Calculated properties

With PBEsol, we obtain for monoclinic Ag2 Al1 Ga1 O4 (P2/m) (remark: without LO-TO splitting) a highest optical phonon frequency at Γ of 672 cm^-1.
Calculations on U3ReO12 (Im-3m) (+0.75% biaxial strain in the (110) plane) with PET-OMat-S (machine-learned potential) yield a V/N of 17.2 Å³ per atom.
Calculations on monoclinic Mn4 Ti1 V3 (C2/m) with MS-B86bl (remark: doubtful: it includes the strain energy of another functional's geometry) yield a formation energy from the elements of -0.29 eV per atom.
Calculations on Mg2AlBiO6 (R3) (-0.8% biaxial strain in the (0001) plane) with PBEsol yield a calculated band gap of 1.61 eV.
With r²SCAN, we obtain for orthorhombic Cd4 Hg2 S1 Se1 Te4 (C222) ((001) biaxial strain, ε = -0.5%) a calculated lowest direct bandgap of 0.354 eV.
With rVV10, we obtain for triclinic C18H16N4O2 (P-1) (P = 2 GPa) (remark: doubtful) an electron band mass of 5.97 mₑ.
Calculations on tetragonal Cu3 Ti2 (P4/nmm) with LDA yield a DOS near E_F (about ±0.2 eV) of 0.618 states/eV per atom and a highest spin moment of any atom of 0.002 Bohr magnetons.
With r2SCAN+rVV10, we obtain for monoclinic Mn1 P1 Se4 (C2/m) a net magnetic moment μ of 0.40 μB/atom.
Calculations on Ti4O5 (I4/m) (-2% biaxial strain in the (001) plane) with r²SCAN yield a (001) out-of-plane strain of 0.867 %.
Calculations on cubic Al1 Mn4 Ti1 (F-43m) ((111) biaxial strain, ε_∥ = -4.5%, ε_⊥ = 0) with vdW-DF-cx yield a calculated band gap of 0.00 eV.
Calculations on monoclinic Ag1 Au1 Ge4 P4 (P2/c) with PBEsol yield a DOS near E_F (about ±0.4 eV) of 0.304 states/eV per atom.
Calculations on rhombohedral Al1 In3 O8 Zn2 (R-3m) with LDA (remark: doubtful) yield a m_h* (harmonic average over directions) of 1.647 mₑ.
Calculations on Ti3Co5Al2 (P4/mmm) (+1.2% biaxial strain in the (001) plane) with rMS-RPBEl yield a DOS near E_F (about ±0.2 eV) of 0.372 states/eV per atom, a spin polarisation near the Fermi level of 81.73 % and a highest spin moment of any atom of 1.230 Bohr magnetons.
With MACE-MPA-0 (machine-learned potential), we obtain for Ti2V4MoWGe4 (Cm) a V/N of 14.7 Å³ per atom.
With HSE06, we obtain for Sc3BiN (Pm-3m) an isotropic Poisson ratio (VRH) of 0.288, a longitudinal wave velocity of the polycrystalline aggregate of 5.220 km/s, a v_t (polycrystal) of 2.850 km/s and a Debye temperature from elastic constants of 361.3 K.
With SevenNet-l3i5 (machine-learned potential), we obtain for monoclinic Au1 Cu1 Mg3 Y2 (C2) (atomic ordering with Amm2 symmetry) a V/N of 23.7 Å³ per atom.